Crystal & Space group & System & Functional & Remark & Result \\
\hline
Nb2Al & I4/mcm & - & r2SCAN+SOC & - & density of states N(E) averaged over approximately E$_F$ ± 0.4 eV 0.670 states/eV per atom \\
ordered Hf$_{1.5}$Zr$_{0.5}$Rh & P4mm & - & DFT-LDA & - & density of states N(E) averaged over approximately E$_F$ ± 0.4 eV 0.819 states/eV per atom \\
NiNbGe$_2$ & P4/nmm & Nb$_{i}$ (q = 0) defect, 32-atom cell & GGA-PBEsol & doubtful: the average over energy may be far from the value at the Fermi level itself, and can even change the other way & density of states N(E) averaged over approximately E$_F$ ± 0.4 eV 0.555 states/eV per atom \\
Ca6Cu2Au & P-31m & - & OFR2 & - & density of states N(E) averaged over approximately E$_F$ ± 0.4 eV 0.646 states/eV per atom \\
L12 Ni3Ge & Pm-3m & Bi substituting for Ge, 1 in 8 & r²SCAN & - & density of states N(E) averaged over approximately E$_F$ ± 0.4 eV 0.619 states/eV per atom \\
BaLaTi$_2$O$_5$ & P4/mmm & Ti$_{La}$ (q = 0) defect, 36-atom cell & r2SCAN+SOC & - & density of states N(E) averaged over approximately E$_F$ ± 0.4 eV 0.393 states/eV per atom \\
LaVO3 & R-3c & neutral V vacancy, 30-atom cell & GGA-PBEsol & not the ground state & density of states N(E) averaged over approximately E$_F$ ± 0.4 eV 0.455 states/eV per atom; spin polarisation of the electronic states near the Fermi level 77.67 %; M$_{tot}$ per cell 6.999 μ_B; largest local spin magnetic moment μ$_{spin}$ 1.229 μ_B \\
WSnS$_4$ & C2/m & - & SCAN+rVV10 & - & density of states N(E) averaged over approximately E$_F$ ± 0.4 eV 0.325 states/eV per atom \\
KTiF$_2$Cl$_2$ & P4/mmm & K$_{i}$ (q = 0) defect, 24-atom cell & OFR2 & - & density of states N(E) averaged over approximately E$_F$ ± 0.4 eV 0.324 states/eV per atom; spin polarisation of the electronic states near the Fermi level 99.34 %; M$_{tot}$ per cell 5 μ_B; largest local spin magnetic moment μ$_{spin}$ 1.092 μ_B \\
VPt3 & Pm-3m & Re substituting for Pt, 1 in 24 & GGA-PBEsol & - & density of states N(E) averaged over approximately E$_F$ ± 0.4 eV 1.013 states/eV per atom; spin polarisation of the electronic states near the Fermi level 57.28 %; M$_{tot}$ per cell 8.968 μ_B; largest local spin magnetic moment μ$_{spin}$ 1.400 μ_B \\
La$_2$PtPdP$_2$ & P-6m2 & - & r²SCAN & - & density of states N(E) averaged over approximately E$_F$ ± 0.4 eV 0.332 states/eV per atom \\
MgHf$_3$Pd$_4$ & P4/mmm & - & DFT-LDA & - & density of states N(E) averaged over approximately E$_F$ ± 0.4 eV 0.835 states/eV per atom \\
VPt$_4$ & C2/m & - & GGA-PBEsol & - & density of states N(E) averaged over approximately E$_F$ ± 0.4 eV 1.123 states/eV per atom \\
Ru$_2$Al$_3$ & I4/mmm & - & HSE & - & density of states N(E) averaged over approximately E$_F$ ± 0.4 eV 0.200 states/eV per atom \\
AuAgIn$_4$ & P4/mmm & - & r2SCAN+SOC & - & density of states N(E) averaged over approximately E$_F$ ± 0.4 eV 0.318 states/eV per atom \\
Au$_4$MgIn$_7$ & Immm & close pair & TM & - & density of states N(E) averaged over approximately E$_F$ ± 0.4 eV 0.329 states/eV per atom \\